Computed values

compound	system	theory	remark	minimum bond distance r_min(Al–Cl) [Å]	maximum bond distance r_max(Al–Cl) [Å]	Al–N bond length to the surface [Å]	Δz above the uppermost heavy atom of the adsorbate-free surface [Å]
F- and NH-terminated amorphous Si3N4 (4.3 and 4.3 per nm², respectively)	Al atom (bonded to 3 Cl, and to N of the surface) of intact adsorbed AlCl3, adsorption density 0.86 nm⁻²	r²SCAN+rVV10	one small patch, and a learned potential made the glass; the surface is metastable, as it has a lower form	2.10	2.14	1.95	1.0